Calculated properties

HSE06 on r2SCAN geometries predicts that an O atom (bonded to 2 Ga and 2 Zn; 2.07 Å from the defect) at interstitial H (charge +1; as a hydroxyl; nearest metals Zn at 2.4 Å, Zn at 2.5 Å, Ga at 2.6 Å, Zn at 2.7 Å and In at 2.7 Å) in amorphous multicomponent oxide with In, Ga and Zn cations in a mole ratio of 1:3:2 (remark: such values missed their lab check; a learned potential made the glass) has a quadrupole coupling C_Q of ¹⁷O of 3.17 MHz. r²SCAN predicts that an O atom (bonded to 2 In and 2 Zn; 3.23 Å from the defect) at interstitial H (charge -1; as a hydroxyl; nearest metals Zn at 2.4 Å, Zn at 2.5 Å, In at 2.5 Å, In at 2.9 Å and In at 3.3 Å) in amorphous In-Ga-Zn oxide (In:Ga:Zn = 5:1:3) (remark: such values missed their lab check; a learned potential made the glass; it may ionize in a larger cell; metals trap two of the electrons, and in HSE06 such forms are almost never as stable as charge +1; includes a lasting rearrangement of the glass) has a quadrupole coupling C_Q of ¹⁷O of -2.89 MHz and a field-gradient asymmetry η of 0.67. LAK on r2SCAN geometries gives an O atom (bonded to 2 In, 1 Ga and 1 Zn at 1.90 to 2.19 Å) in non-crystalline InGaZnO4 formed by cooling at 3 kelvin per picosecond (quenched structure 3, no defects) (remark: such values missed their lab check; a learned potential made the glass; the sign means little, as η is near 1) a quadrupole coupling C_Q of ¹⁷O of -2.09 MHz. LAK on r2SCAN geometries gives an O atom (bonded to 1 Ga and 3 Zn; 3.03 Å from the defect) at an O vacancy (charge +2; the missing O was bonded to 2 In, 1 Ga and 1 Zn; nearest metals In at 1.9 Å, Zn at 2.0 Å, Ga at 2.4 Å, In at 2.6 Å and Zn at 3.2 Å) in amorphous multicomponent oxide with In, Ga and Zn cations in a mole ratio of 1:1:4 (remark: such values missed their lab check; a learned potential made the glass; the sign means little, as η is near 1) a quadrupole coupling C_Q of ¹⁷O of 2.55 MHz. LAK on r2SCAN geometries predicts that an O atom (bonded to 4 In; 2.56 Å from the defect) at an O vacancy holding two H (charge +2; as one H on metal and a hydroxyl; the missing O was bonded to 4 In; nearest metals In at 2.1 Å, In at 2.5 Å, In at 2.8 Å, In at 2.9 Å and In at 3.5 Å) in In2O3 in the amorphous phase (remark: such values missed their lab check; a learned potential made the glass) has a quadrupole coupling C_Q of ¹⁷O of 3.28 MHz. r2SCAN with semicore states predicts that an O atom (bonded to 2 In and 2 Zn at 1.99 to 2.17 Å) in amorphous multicomponent oxide with In, Ga and Zn cations in a mole ratio of 2:1:1 (quenched structure 5, no defects) (remark: such values missed their lab check; a learned potential made the glass) has a quadrupole coupling C_Q of ¹⁷O of 2.21 MHz. r²SCAN gives an O atom (bonded to 4 In; 3.75 Å from the defect) at an O vacancy (charge 0; the missing O was bonded to 2 In and 1 Ga; nearest metals In at 1.7 Å, In at 1.8 Å, Ga at 2.2 Å, In at 3.6 Å and Zn at 3.8 Å) in amorphous multicomponent oxide with In, Ga and Zn cations in a mole ratio of 10:1:1 (remark: such values missed their lab check; a learned potential made the glass; it may ionize in a larger cell) a quadrupole coupling C_Q of ¹⁷O of -2.28 MHz and a field-gradient asymmetry η of 0.86.